{"formula": "diamond (C)", "case": "nearest-neighbor Vac(C)–Si(C) pair, q = -2", "xc": "r²SCAN", "remark": "such values missed their lab check", "mean initial-state C 1s binding energy shift of 6 atoms at 2.0 Å from the defect centre, relative to the pristine crystal [eV]": -3.38, "mean initial-state C 1s binding energy shift of 10 atoms at 2.7 Å from the defect centre, relative to the pristine crystal [eV]": -1.79}
{"formula": "4H-SiC", "case": "F(C), polytype 4H, defect charge +1, C position with 4-fold Si coordination at 1.89 Å", "xc": "r²SCAN", "remark": "such values missed their lab check", "initial-state C 1s core-level binding energy shift relative to the pristine crystal, averaged over 3 atoms at 2.6 Å from the defect center (lower value of 2 inequivalent site types at that distance) [eV]": 0.44, "initial-state C 1s core-level binding energy shift relative to the pristine crystal for an atom 2.6 Å from the defect center (higher value of 2 inequivalent site types at that distance) [eV]": 0.48, "initial-state C 1s core-level binding energy shift relative to the pristine crystal, averaged over 2 atoms at 3.1 Å from the defect center (lower value of 2 inequivalent site types at that distance) [eV]": 0.72, "initial-state C 1s core-level binding energy shift relative to the pristine crystal for an atom 3.1 Å from the defect center (higher value of 2 inequivalent site types at that distance) [eV]": 0.80, "initial-state C 1s core-level binding energy shift relative to the pristine crystal for an atom 3.2 Å from the defect center [eV]": 0.85}